Formula  Symmetry  Theory  Result
orthorhombic NiCuAuSe  Cmcm  r2SCAN+rVV10  D_calc 9.59 g/cm³; energy relative to competing phases 205 meV per atom; E_coh per atom 3.89 eV/atom; electronic density of states at the Fermi level N(E_F) 0.38 per eV per atom
trigonal Li2TcCl6  P-31m  r2SCAN  D_calc 2.92 g/cm³; energy relative to competing phases 71 meV per atom; E_coh per atom 3.35 eV/atom
cubic Ti2FeAl  Fm-3m  PBEsol  D_calc 5.20 g/cm³; energy relative to competing phases 176 meV per atom; electronic density of states at the Fermi level N(E_F) 1.21 per eV per atom
trigonal Zn2InAlS5  P3m1  optB86b-vdW  D_calc 3.92 g/cm³
orthorhombic Mg2MnRuN4  Imma  r2SCAN  D_calc 5.70 g/cm³; energy relative to competing phases 74 meV per atom; E_coh per atom 4.56 eV/atom; electronic density of states at the Fermi level N(E_F) 0.22 per eV per atom
orthorhombic NaAuHfO3  Imma  r2SCAN  D_calc 6.85 g/cm³; energy relative to competing phases 164 meV per atom; E_coh per atom 5.48 eV/atom
tetragonal FeAgAl2  P4/mmm  r2SCAN  D_calc 6.54 g/cm³; energy relative to competing phases 5 meV per atom; E_coh per atom 3.87 eV/atom; electronic density of states at the Fermi level N(E_F) 0.11 per eV per atom
Mn2Pt  I41/amd  r2SCAN  D_calc 11.54 g/cm³; energy relative to competing phases 23 meV per atom; E_coh per atom 4.60 eV/atom; electronic density of states at the Fermi level N(E_F) 0.45 per eV per atom
triclinic Cu2Mo2S5  P-1  r2SCAN+rVV10  D_calc 5.17 g/cm³; energy relative to competing phases 27 meV per atom; E_coh per atom 4.67 eV/atom; electronic density of states at the Fermi level N(E_F) 0.08 per eV per atom
BeGa2SiN4  I-4  r2SCAN  D_calc 4.96 g/cm³; energy relative to competing phases 28 meV per atom; E_coh per atom 5.16 eV/atom
trigonal Bi2IrTe5  P-3m1  r2SCAN+rVV10  D_calc 8.48 g/cm³; energy relative to competing phases 66 meV per atom; E_coh per atom 3.38 eV/atom; electronic density of states at the Fermi level N(E_F) 0.18 per eV per atom
trigonal AuGaSiF6  P3  r2SCAN  D_calc 4.97 g/cm³; energy relative to competing phases 63 meV per atom; E_coh per atom 4.49 eV/atom; electronic density of states at the Fermi level N(E_F) 0.06 per eV per atom
triclinic Li4NbO5  P-1  r2SCAN  D_calc 3.58 g/cm³; energy relative to competing phases 97 meV per atom; E_coh per atom 5.01 eV/atom
orthorhombic AlSnO2  P212121  r2SCAN+rVV10  D_calc 4.89 g/cm³; energy relative to competing phases 339 meV per atom; E_coh per atom 5.36 eV/atom; electronic density of states at the Fermi level N(E_F) 0.06 per eV per atom
Cu3Zn3In  P21/m  r2SCAN  D_calc 8.22 g/cm³; energy relative to competing phases 25 meV per atom; E_coh per atom 2.73 eV/atom; electronic density of states at the Fermi level N(E_F) 0.26 per eV per atom
orthorhombic TiGeSi  Cmcm  r2SCAN  D_calc 5.43 g/cm³; energy relative to competing phases 56 meV per atom; E_coh per atom 4.89 eV/atom; electronic density of states at the Fermi level N(E_F) 0.23 per eV per atom
orthorhombic FeNi2Au  Immm  r2SCAN  D_calc 12.05 g/cm³; energy relative to competing phases 20 meV per atom; E_coh per atom 4.42 eV/atom; electronic density of states at the Fermi level N(E_F) 0.50 per eV per atom
Mn4OsIr2Ga  Pmm2  r2SCAN  D_calc 12.95 g/cm³; energy relative to competing phases 53 meV per atom; E_coh per atom 5.08 eV/atom; electronic density of states at the Fermi level N(E_F) 0.40 per eV per atom
orthorhombic FePd5Si3  Amm2  r2SCAN  D_calc 8.98 g/cm³; energy relative to competing phases 62 meV per atom; E_coh per atom 4.90 eV/atom; electronic density of states at the Fermi level N(E_F) 0.32 per eV per atom
orthorhombic LiTa3N4  Pnnm  r2SCAN  D_calc 12.48 g/cm³; energy relative to competing phases 8 meV per atom; E_coh per atom 6.95 eV/atom; electronic density of states at the Fermi level N(E_F) 0.05 per eV per atom
monoclinic Cs2NiFeO4  C2  r2SCAN+U  D_calc 5.10 g/cm³; energy relative to competing phases 37 meV per atom
Mn2RhSi  I-4m2  r2SCAN  D_calc 7.59 g/cm³; energy relative to competing phases 72 meV per atom; E_coh per atom 4.63 eV/atom; electronic density of states at the Fermi level N(E_F) 0.51 per eV per atom
TiNi6Si  Fm-3m  r2SCAN  D_calc 8.17 g/cm³; E_coh per atom 5.06 eV/atom; electronic density of states at the Fermi level N(E_F) 0.252 per eV per atom
Cu3(SeO3)2F2  C2/m  r2SCAN+U+rVV10  D_calc 4.72 g/cm³; energy relative to competing phases 68 meV per atom